Relaxed structures from a DFT study of an ordered monolayer of the amine C6H7N (R-NH2 → RNH2*, R = phenyl) on bare Ni(111)

They can include metastable forms, forms that only their symmetry keeps from distorting, and reference structures, such as a clean host or a free molecule. Many lattices were held, and may come from another functional. Learned potentials proposed many of the starting structures, and made any amorphous part.

A slab (12 C, 14 H, 2 N and 32 Ni atoms, net moment 20.1 μB), relaxed in rev-vdW-DF2 with the first 16 atoms held:
60
Lattice="-7.3508 4.244 0 -2.4503 -4.244 0 0 0 30" pbc="T T F"
Ni -2.45 -2.829 1
Ni -6.126 -0.707 1
Ni -3.675 -0.707 1
Ni -1.225 -0.707 1
Ni -7.351 1.415 1
Ni -4.901 1.415 1
Ni -2.45 1.415 1
Ni -6.126 3.537 1
Ni -4.901 -1.415 3.001
Ni -2.45 -1.415 3.001
Ni -8.576 0.707 3.001
Ni -6.126 0.707 3.001
Ni -3.675 0.707 3.001
Ni -1.225 0.707 3.001
Ni -7.351 2.829 3.001
Ni -4.901 2.829 3.001
Ni -3.677 -2.106 5.032
Ni -7.352 0.017 5.037
Ni -4.888 -0.008 5.032
Ni -2.466 -0.008 5.037
Ni -0.004 0.001 4.991
Ni -8.562 2.115 5.031
Ni -6.14 2.114 5.032
Ni -3.68 2.125 4.992
Ni -2.456 -2.842 6.969
Ni -6.134 -0.717 6.981
Ni -1.221 -0.695 6.98
Ni -4.893 1.426 6.972
Ni -2.46 1.42 6.986
Ni -6.136 3.541 6.985
Ni -3.658 -0.716 7.236
Ni -7.336 1.403 7.231
H -3.653 -3.159 9.14
H -5.002 -0.436 9.102
H -8.238 2.435 9.093
H -5.218 2.617 9.155
N -3.981 -0.503 9.292
N -7.684 1.574 9.286
H -3.683 0.45 9.537
H -8.373 0.85 9.523
C -3.617 -2.776 10.175
C -5.534 2.378 10.186
C -3.734 -1.402 10.395
C -6.784 1.792 10.394
H -6.17 -1.154 11.112
H -0.892 -0.469 11.085
C -3.437 -3.64 11.258
C -4.699 2.636 11.274
C -3.668 -0.902 11.702
C -7.189 1.468 11.695
H -3.779 0.17 11.874
H -8.176 1.028 11.857
C -3.374 -3.146 12.563
C -5.099 2.314 12.573
C -3.486 -1.771 12.78
C -6.348 1.725 12.779
H -0.785 0.41 13.4
H -4.434 2.522 13.416
H -3.439 -1.365 13.794
H -6.678 1.464 13.788

A slab (12 C, 14 H, 2 N and 32 Ni atoms, net moment 19.9 μB), relaxed in rev-vdW-DF2 with the first 16 atoms held:
60
Lattice="-1.2251 6.366 0 -6.1257 -2.122 0 0 0 30" pbc="T T F"
Ni -6.126 -0.707 1
Ni -3.675 -0.707 1
Ni -4.901 1.415 1
Ni -2.45 1.415 1
Ni -6.126 3.537 1
Ni -3.675 3.537 1
Ni -1.225 3.537 1
Ni -2.45 5.659 1
Ni -4.901 -1.415 3.001
Ni -6.126 0.707 3.001
Ni -3.675 0.707 3.001
Ni -1.225 0.707 3.001
Ni -4.901 2.829 3.001
Ni -2.45 2.829 3.001
Ni -3.675 4.951 3.001
Ni -1.225 4.951 3.001
Ni -6.124 -2.11 5.034
Ni -4.909 -0.011 5.027
Ni -2.45 0.001 4.99
Ni -6.13 2.121 4.989
Ni -3.67 2.132 5.033
Ni -1.203 2.11 5.044
Ni -4.882 4.232 5.036
Ni -2.463 4.232 5.04
Ni -3.663 -0.692 6.975
Ni -4.91 1.415 6.975
Ni -2.445 1.405 6.983
Ni -6.131 3.522 6.972
Ni -1.225 3.548 6.989
Ni -2.457 5.664 6.992
Ni -6.116 -0.69 7.245
Ni -3.696 3.545 7.239
H -2.44 -0.524 9.175
H -6.799 1.532 9.219
H -4.874 -1.339 9.298
N -5.844 -0.983 9.289
H -2.762 2.727 9.284
N -3.699 3.169 9.291
H -0.316 0.304 9.392
H -4.369 2.392 9.4
C -6.582 1.181 10.243
C -3.713 5.46 10.211
C -6.043 -0.094 10.423
C -3.795 4.081 10.417
H -2.392 1.039 11.139
H -1.158 5.099 11.204
C -2.467 -0.038 11.306
C -6.833 1.994 11.352
C -5.717 -0.529 11.713
C -3.904 3.581 11.72
H -5.261 -1.511 11.853
H -3.985 2.503 11.881
C -2.527 -0.538 12.608
C -6.536 1.55 12.641
C -5.964 0.288 12.817
C -3.878 4.452 12.811
H -2.495 0.146 13.461
H -6.746 2.189 13.503
H -5.707 -0.067 13.819
H -3.942 4.047 13.825

A slab (32 Ni atoms, net moment 20.6 μB), relaxed in rev-vdW-DF2 with the first 16 atoms held:
32
Lattice="-1.2251 6.366 0 -6.1257 -2.122 0 0 0 30" pbc="T T F"
Ni -6.126 -0.707 1
Ni -3.675 -0.707 1
Ni -4.901 1.415 1
Ni -2.45 1.415 1
Ni -6.126 3.537 1
Ni -3.675 3.537 1
Ni -1.225 3.537 1
Ni -2.45 5.659 1
Ni -4.901 -1.415 3.001
Ni -6.126 0.707 3.001
Ni -3.675 0.707 3.001
Ni -1.225 0.707 3.001
Ni -4.901 2.829 3.001
Ni -2.45 2.829 3.001
Ni -3.675 4.951 3.001
Ni -1.225 4.951 3.001
Ni -4.899 -0.001 5.026
Ni -2.449 -0.001 5.028
Ni -6.124 2.121 5.028
Ni -3.674 2.122 5.028
Ni -1.223 2.121 5.029
Ni -7.348 4.243 5.029
Ni -4.899 4.244 5.028
Ni -2.449 4.244 5.027
Ni -6.124 -0.71 7.038
Ni -3.675 -0.708 7.037
Ni -4.9 1.413 7.036
Ni -2.45 1.412 7.037
Ni -6.125 3.535 7.037
Ni -3.673 3.534 7.037
Ni -1.225 3.533 7.037
Ni -2.448 5.656 7.037

A slab (12 C, 14 H, 2 N and 32 Ni atoms, net moment 19.4 μB), relaxed in rev-vdW-DF2 with the first 16 atoms held:
60
Lattice="-9.8011 0 0 0 -4.244 0 0 0 30" pbc="T T F"
Ni -7.351 -2.829 1
Ni -4.901 -2.829 1
Ni -2.45 -2.829 1
Ni 0 -2.829 1
Ni -8.576 -0.707 1
Ni -6.126 -0.707 1
Ni -3.675 -0.707 1
Ni -1.225 -0.707 1
Ni -8.576 -3.537 3.001
Ni -6.126 -3.537 3.001
Ni -3.675 -3.537 3.001
Ni -1.225 -3.537 3.001
Ni -7.351 -1.415 3.001
Ni -4.901 -1.415 3.001
Ni -2.45 -1.415 3.001
Ni 0 -1.415 3.001
Ni -7.35 -4.224 5.04
Ni -2.45 -4.224 5.041
Ni -8.56 -2.129 5.03
Ni -6.136 -2.128 5.031
Ni -3.661 -2.129 5.03
Ni -1.235 -2.128 5.032
Ni -9.8 -0.006 4.988
Ni -4.9 -0.006 4.988
Ni -9.798 -2.844 6.978
Ni -4.898 -2.844 6.978
Ni -8.585 -0.716 6.977
Ni -6.115 -0.71 6.976
Ni -3.686 -0.716 6.977
Ni -1.213 -0.71 6.976
Ni -7.351 -2.847 7.238
Ni -2.449 -2.847 7.238
H -9.362 -4.091 9.1
H -4.463 -4.083 9.091
N -7.192 -2.56 9.303
N -2.292 -2.557 9.302
H -7.539 -1.584 9.281
H -2.643 -1.583 9.278
H -6.174 -2.505 9.445
H -1.275 -2.498 9.447
C -8.969 -4.043 10.131
C -4.071 -4.04 10.123
C -7.821 -3.29 10.383
C -2.922 -3.29 10.379
H -5.591 -1.072 10.937
H -0.683 -1.077 10.952
C -9.583 -0.503 11.168
C -4.688 -0.502 11.156
C -2.406 -3.251 11.68
C -7.303 -3.245 11.683
H -6.41 -2.655 11.895
H -1.513 -2.663 11.895
C -9.066 -0.465 12.462
C -4.174 -0.469 12.452
C -7.92 -3.954 12.715
C -3.026 -3.962 12.709
H -9.546 -1.029 13.265
H -4.657 -1.035 13.253
H -7.496 -3.913 13.722
H -2.604 -3.926 13.717

A slab (32 Ni atoms, net moment 20.1 μB), relaxed in rev-vdW-DF2 with the first 16 atoms held:
32
Lattice="-9.8011 0 0 0 -4.244 0 0 0 30" pbc="T T F"
Ni -7.351 -2.829 1
Ni -4.901 -2.829 1
Ni -2.45 -2.829 1
Ni 0 -2.829 1
Ni -8.576 -0.707 1
Ni -6.126 -0.707 1
Ni -3.675 -0.707 1
Ni -1.225 -0.707 1
Ni -8.576 -3.537 3.001
Ni -6.126 -3.537 3.001
Ni -3.675 -3.537 3.001
Ni -1.225 -3.537 3.001
Ni -7.351 -1.415 3.001
Ni -4.901 -1.415 3.001
Ni -2.45 -1.415 3.001
Ni 0 -1.415 3.001
Ni -8.576 -2.124 5.022
Ni -6.126 -2.124 5.023
Ni -3.675 -2.124 5.023
Ni -1.225 -2.125 5.022
Ni -9.8 -0.002 5.022
Ni -7.35 -0.002 5.022
Ni -4.9 -0.002 5.023
Ni -2.449 -0.003 5.024
Ni -7.352 -2.832 7.03
Ni -4.902 -2.834 7.032
Ni -2.45 -2.835 7.031
Ni 0.001 -2.833 7.03
Ni -8.576 -0.712 7.03
Ni -6.127 -0.71 7.031
Ni -3.676 -0.711 7.031
Ni -1.224 -0.712 7.03

A slab (12 C, 14 H, 2 N and 40 Ni atoms, net moment 25.1 μB), relaxed in rev-vdW-DF2 with the first 20 atoms held:
68
Lattice="-7.3508 -4.244 0 1.2251 -6.366 0 0 0 30" pbc="T T F"
Ni -6.126 -9.195 1
Ni -4.901 -7.073 1
Ni -2.45 -7.073 1
Ni -6.126 -4.951 1
Ni -3.675 -4.951 1
Ni -1.225 -4.951 1
Ni -4.901 -2.829 1
Ni -2.45 -2.829 1
Ni 0 -2.829 1
Ni -1.225 -0.707 1
Ni -6.126 -7.781 3.001
Ni -3.675 -7.781 3.001
Ni -4.901 -5.659 3.001
Ni -2.45 -5.659 3.001
Ni 0 -5.659 3.001
Ni -6.126 -3.537 3.001
Ni -3.675 -3.537 3.001
Ni -1.225 -3.537 3.001
Ni -2.45 -1.415 3.001
Ni 0 -1.415 3.001
Ni -4.889 -8.498 5.035
Ni -6.125 -6.371 5.002
Ni -3.677 -6.367 5.001
Ni -1.213 -6.376 5.036
Ni -4.901 -4.234 5.036
Ni -2.45 -4.249 5.002
Ni -0.001 -4.245 5.001
Ni -3.687 -2.131 5.036
Ni -1.226 -2.112 5.036
Ni -0.011 -0.01 5.036
Ni -6.135 -9.186 6.984
Ni -4.899 -7.059 7.01
Ni -2.459 -7.064 6.984
Ni -6.118 -4.972 6.984
Ni -3.658 -4.965 7.01
Ni -1.224 -4.936 7.011
Ni -2.443 -2.85 6.983
Ni 0.017 -2.844 7.01
Ni -4.884 -2.826 7.178
Ni -1.208 -0.704 7.178
N -5.114 -2.968 9.215
N -1.437 -0.847 9.215
H -4.827 -8.92 9.309
H -1.152 -6.804 9.309
H -5.223 -3.987 9.305
H -1.541 -1.867 9.305
C -4.232 -2.46 10.206
C -0.557 -0.335 10.206
H -3.981 -6.902 10.283
H -6.724 -6.382 10.288
H -0.312 -4.78 10.279
H -3.052 -4.266 10.285
C -3.199 -7.535 10.716
C -6.884 -5.387 10.718
C 0.472 -5.41 10.714
C -3.21 -3.271 10.717
C -6.096 -9.205 11.779
C -2.414 -7.089 11.782
C -6.109 -4.927 11.784
C -2.431 -2.814 11.782
H -6.263 -8.203 12.186
H -2.578 -6.088 12.19
H -5.322 -5.566 12.196
H -1.646 -3.455 12.192
C -6.331 -3.658 12.329
C -2.65 -1.546 12.329
H -4.492 -9.666 13.158
H -2.035 -1.19 13.158

A slab (12 C, 14 H, 2 N and 40 Ni atoms, net moment 24.8 μB), relaxed in rev-vdW-DF2 with the first 20 atoms held:
68
Lattice="-12.2514 0 0 0 -4.244 0 0 0 30" pbc="T T F"
Ni -9.801 -2.829 1
Ni -7.351 -2.829 1
Ni -4.901 -2.829 1
Ni -2.45 -2.829 1
Ni 0 -2.829 1
Ni -11.026 -0.707 1
Ni -8.576 -0.707 1
Ni -6.126 -0.707 1
Ni -3.675 -0.707 1
Ni -1.225 -0.707 1
Ni -11.026 -3.537 3.001
Ni -8.576 -3.537 3.001
Ni -6.126 -3.537 3.001
Ni -3.675 -3.537 3.001
Ni -1.225 -3.537 3.001
Ni -9.801 -1.415 3.001
Ni -7.351 -1.415 3.001
Ni -4.901 -1.415 3.001
Ni -2.45 -1.415 3.001
Ni 0 -1.415 3.001
Ni -12.249 -4.238 5.004
Ni -4.903 -4.237 5.004
Ni -2.45 -4.229 5.033
Ni -11.029 -2.116 5.004
Ni -8.576 -2.107 5.032
Ni -6.123 -2.116 5.004
Ni -3.661 -2.125 5.041
Ni -1.24 -2.125 5.041
Ni -9.787 -0.003 5.04
Ni -7.365 -0.003 5.04
Ni -12.237 -2.822 7.014
Ni -9.818 -2.818 6.987
Ni -7.334 -2.818 6.987
Ni -4.915 -2.822 7.015
Ni -11.041 -0.7 7.015
Ni -6.11 -0.7 7.014
Ni -3.692 -0.696 6.987
Ni -1.209 -0.695 6.988
Ni -2.451 -2.803 7.196
Ni -8.575 -0.682 7.195
N -2.451 -3.101 9.239
N -8.573 -0.981 9.236
H -3.276 -3.711 9.321
H -1.62 -3.702 9.323
H -9.399 -1.589 9.322
H -7.743 -1.584 9.318
C -8.572 -4.219 10.239
C -2.458 -2.094 10.241
H -10.726 -4.104 10.324
H -6.418 -4.103 10.316
H -4.612 -1.981 10.31
H -0.305 -1.977 10.336
C -3.675 -1.62 10.748
C -9.785 -3.743 10.755
C -7.357 -3.743 10.751
C -1.248 -1.617 10.763
C -9.777 -2.846 11.824
C -7.362 -2.846 11.821
C -3.676 -0.723 11.818
C -1.261 -0.72 11.832
H -10.725 -2.489 12.238
H -6.413 -2.49 12.232
H -4.628 -0.368 12.225
H -0.316 -0.363 12.25
C -8.569 -2.403 12.371
C -2.473 -0.279 12.374
H -2.478 -3.815 13.206
H -8.568 -1.696 13.203

A slab (12 C, 14 H, 2 N and 40 Ni atoms, net moment 25.1 μB), relaxed in rev-vdW-DF2 with the first 20 atoms held:
68
Lattice="1.2251 10.61 0 -4.9006 0 0 0 0 30" pbc="T T F"
Ni -2.45 1.415 1
Ni 0 1.415 1
Ni -3.675 3.537 1
Ni -1.225 3.537 1
Ni -2.45 5.659 1
Ni 0 5.659 1
Ni -3.675 7.781 1
Ni -1.225 7.781 1
Ni -2.45 9.903 1
Ni 0 9.903 1
Ni -3.675 0.707 3.001
Ni -1.225 0.707 3.001
Ni -2.45 2.829 3.001
Ni 0 2.829 3.001
Ni -3.675 4.951 3.001
Ni -1.225 4.951 3.001
Ni -2.45 7.073 3.001
Ni 0 7.073 3.001
Ni -3.675 9.195 3.001
Ni -1.225 9.195 3.001
Ni -3.681 2.116 5.006
Ni -1.231 2.131 5.045
Ni -2.445 4.232 5.036
Ni -0.014 4.235 5.037
Ni -3.678 6.373 5.037
Ni -1.228 6.362 5
Ni -2.458 8.476 5.034
Ni 0.014 8.478 5.044
Ni -1.224 10.601 5.007
Ni 1.22 10.602 5.007
Ni -2.469 1.391 7.011
Ni -0.001 1.389 7.004
Ni -3.687 3.519 6.992
Ni -2.451 5.646 6.99
Ni -0.009 5.653 7
Ni -1.22 7.765 6.987
Ni -2.449 9.905 7.005
Ni -0.01 9.907 7.021
Ni -1.25 3.521 7.209
Ni -3.682 7.784 7.203
N -1.064 3.472 9.28
H -3.207 6.69 9.332
N -3.375 7.702 9.264
H -2.466 8.18 9.331
H -0.417 2.676 9.362
H -0.514 4.324 9.442
H -2.396 1.236 9.838
H -3.619 10.201 10.132
C -2.15 3.351 10.199
C 0.614 8.16 10.257
C -2.736 2.099 10.421
H -0.243 6.215 10.556
C 0.616 9.503 10.649
H -2.151 5.438 10.745
C -2.61 4.463 10.915
C -0.266 7.261 10.868
C -3.726 1.962 11.396
H -4.137 0.972 11.6
C -0.225 9.922 11.68
C -3.613 4.319 11.878
C -1.121 7.692 11.884
H -1.429 0.354 12.005
C -4.172 3.065 12.131
C -1.098 9.025 12.302
H -3.944 5.192 12.446
H -1.796 6.981 12.368
H -0.046 2.946 12.892
H -1.759 9.36 13.104

A slab (12 C, 14 H, 2 N and 40 Ni atoms, net moment 24.4 μB), relaxed in rev-vdW-DF2 with the first 20 atoms held:
68
Lattice="1.2251 10.61 0 -4.9006 0 0 0 0 30" pbc="T T F"
Ni -2.45 1.415 1
Ni 0 1.415 1
Ni -3.675 3.537 1
Ni -1.225 3.537 1
Ni -2.45 5.659 1
Ni 0 5.659 1
Ni -3.675 7.781 1
Ni -1.225 7.781 1
Ni -2.45 9.903 1
Ni 0 9.903 1
Ni -3.675 0.707 3.001
Ni -1.225 0.707 3.001
Ni -2.45 2.829 3.001
Ni 0 2.829 3.001
Ni -3.675 4.951 3.001
Ni -1.225 4.951 3.001
Ni -2.45 7.073 3.001
Ni 0 7.073 3.001
Ni -3.675 9.195 3.001
Ni -1.225 9.195 3.001
Ni -2.448 0.014 5.04
Ni -3.673 2.112 5.017
Ni -1.233 2.126 5.031
Ni -2.458 4.246 5.038
Ni -0.015 4.223 5.041
Ni -3.665 6.353 5.025
Ni -1.235 6.358 5.021
Ni -2.448 8.487 5
Ni -0.001 8.484 5.004
Ni -3.675 10.602 5.003
Ni -0.008 1.363 6.976
Ni -3.719 3.51 7.02
Ni 0.004 5.676 6.968
Ni -3.677 7.792 6.992
Ni -1.219 7.797 6.996
Ni -2.451 9.878 7.011
Ni 0.009 9.874 7.022
Ni -2.421 1.371 7.138
Ni -1.258 3.547 7.103
Ni -2.449 5.699 7.14
C -2.694 3.015 8.834
H -3.797 3.288 8.788
N -2.275 5.417 9.134
H -3.227 0.924 9.24
C -2.396 1.642 9.188
C -1.848 4.057 9.358
H 0.46 7.854 9.357
H -1.579 6.072 9.505
H -3.195 5.647 9.551
C -1.212 1.367 9.933
H -2.527 9.178 9.852
H -0.95 0.329 10.155
C -0.786 3.75 10.21
N 0.367 7.438 10.299
C -0.456 2.403 10.466
H -0.62 7.492 10.575
H -0.217 4.563 10.672
C -2.698 8.954 10.914
H -4.503 2.174 11.108
C -3.728 8.067 11.274
H -1.146 10.272 11.628
C -1.934 9.572 11.91
C -3.956 7.796 12.633
H 0.141 7.109 12.913
C -2.177 9.315 13.261
C -3.191 8.422 13.615
H -1.575 9.802 14.029
H -3.393 8.21 14.667

A slab (6 C, 7 H, 1 N and 24 Ni atoms, net moment 15.2 μB), relaxed in rev-vdW-DF2 with the first 12 atoms held:
38
Lattice="-1.2251 6.366 0 -4.9006 0 0 0 0 30" pbc="T T F"
Ni -4.901 1.415 1
Ni -2.45 1.415 1
Ni -3.675 3.537 1
Ni -1.225 3.537 1
Ni -4.901 5.659 1
Ni -2.45 5.659 1
Ni -3.675 0.707 3.001
Ni -1.225 0.707 3.001
Ni -4.901 2.829 3.001
Ni -2.45 2.829 3.001
Ni -3.675 4.951 3.001
Ni -1.225 4.951 3.001
Ni -3.675 2.116 5.005
Ni -1.229 2.118 5.006
Ni -4.904 4.241 5.005
Ni -2.454 4.255 5.044
Ni -3.666 6.357 5.04
Ni -1.236 6.356 5.033
Ni -4.9 1.422 7.002
Ni -2.461 1.423 7.014
Ni -3.69 3.516 7.011
Ni -1.223 3.515 7.004
Ni -4.904 5.646 6.985
Ni -2.463 5.655 7.193
N -2.267 5.688 9.235
H -0.647 0.254 9.408
H -1.507 5.004 9.365
H -3.36 3.298 9.645
C -3.362 5.409 10.111
C -3.816 4.091 10.252
H -2.399 1.104 10.708
C -2.745 0.073 10.837
C -4.85 3.807 11.146
H -5.199 2.775 11.25
C -5 6.144 11.735
C -5.438 4.827 11.902
H -4.231 0.583 12.317
H -1.344 4.6 12.602

A slab (6 C, 7 H, 1 N and 24 Ni atoms, net moment 15.2 μB), relaxed in rev-vdW-DF2 with the first 12 atoms held:
38
Lattice="-1.2251 6.366 0 -4.9006 0 0 0 0 30" pbc="T T F"
Ni -4.901 1.415 1
Ni -2.45 1.415 1
Ni -3.675 3.537 1
Ni -1.225 3.537 1
Ni -4.901 5.659 1
Ni -2.45 5.659 1
Ni -3.675 0.707 3.001
Ni -1.225 0.707 3.001
Ni -4.901 2.829 3.001
Ni -2.45 2.829 3.001
Ni -3.675 4.951 3.001
Ni -1.225 4.951 3.001
Ni -3.673 2.117 5.007
Ni -1.228 2.119 5.006
Ni -4.902 4.241 5.007
Ni -2.453 4.256 5.046
Ni -3.664 6.358 5.042
Ni -1.234 6.357 5.035
Ni -4.898 1.424 7.005
Ni -2.459 1.425 7.014
Ni -3.688 3.519 7.014
Ni -1.22 3.517 7.007
Ni -4.903 5.645 6.986
Ni -2.465 5.655 7.191
N -2.256 5.65 9.236
H -0.411 0.093 9.378
H -1.685 4.806 9.366
H -3.623 3.533 10.127
C -3.36 5.679 10.14
H -2.156 1.467 10.267
C -2.609 0.538 10.626
C -3.96 4.483 10.557
C -4.988 4.518 11.504
C -3.638 0.561 11.569
H -5.445 3.582 11.838
H -3.986 1.521 11.961
C -5.435 5.735 12.026
H -1.337 5.756 12.766

A slab (6 C, 7 H, 1 N and 24 Ni atoms, net moment 14.4 μB), relaxed in rev-vdW-DF2 with the first 12 atoms held:
38
Lattice="-7.3508 0 0 0 -4.244 0 0 0 30" pbc="T T F"
Ni -4.901 -2.829 1
Ni -2.45 -2.829 1
Ni 0 -2.829 1
Ni -6.126 -0.707 1
Ni -3.675 -0.707 1
Ni -1.225 -0.707 1
Ni -6.126 -3.537 3.001
Ni -3.675 -3.537 3.001
Ni -1.225 -3.537 3.001
Ni -4.901 -1.415 3.001
Ni -2.45 -1.415 3.001
Ni 0 -1.415 3.001
Ni -7.35 -4.235 5.013
Ni -6.126 -2.119 5.009
Ni -3.674 -2.108 5.035
Ni -1.223 -2.119 5.009
Ni -4.884 -0.006 5.045
Ni -2.465 -0.006 5.044
Ni -7.349 -2.821 7.033
Ni -4.919 -2.819 6.988
Ni -2.429 -2.819 6.989
Ni -6.139 -0.701 7.013
Ni -1.206 -0.7 7.014
Ni -3.675 -0.685 7.216
H -4.32 -1.723 9.34
N -3.624 -0.966 9.259
H -2.698 -1.394 9.38
H -5.989 -4.151 9.863
C -3.863 -4.212 10.25
C -5.173 -3.775 10.491
H -1.782 -4.048 10.808
C -2.803 -3.71 11.014
C -5.419 -2.881 11.535
H -6.443 -2.545 11.723
C -3.062 -2.814 12.054
C -4.37 -2.405 12.328
H -2.234 -2.433 12.658
H -4.566 -1.696 13.135

A slab (6 C, 7 H, 1 N and 24 Ni atoms, net moment 14.6 μB), relaxed in rev-vdW-DF2 with the first 12 atoms held:
38
Lattice="-1.2251 6.366 0 -4.9006 0 0 0 0 30" pbc="T T F"
Ni -4.901 1.415 1
Ni -2.45 1.415 1
Ni -3.675 3.537 1
Ni -1.225 3.537 1
Ni -4.901 5.659 1
Ni -2.45 5.659 1
Ni -3.675 0.707 3.001
Ni -1.225 0.707 3.001
Ni -4.901 2.829 3.001
Ni -2.45 2.829 3.001
Ni -3.675 4.951 3.001
Ni -1.225 4.951 3.001
Ni -2.461 0.003 5.048
Ni -3.667 2.112 5.022
Ni -2.447 4.237 4.98
Ni -4.902 4.258 5.029
Ni -6.12 6.363 5.013
Ni -1.231 2.097 5.056
Ni -4.889 1.426 7.031
Ni -1.23 3.526 6.988
Ni -3.663 3.55 6.971
Ni -2.455 5.621 6.951
Ni -2.431 1.406 7.186
Ni -4.906 5.617 7.167
C -3.907 0.785 8.843
H -4.848 1.423 8.792
H -1.528 5.417 9.135
C -5.383 5.756 9.144
C -2.759 1.426 9.442
H -2.675 2.517 9.395
H -5.372 3.263 9.652
C -4.522 5.053 10.047
C -1.977 0.704 10.355
N -4.884 3.771 10.396
C -3.444 5.721 10.641
H -1.162 1.211 10.88
H -4.18 3.207 10.867
H -2.811 5.192 11.361
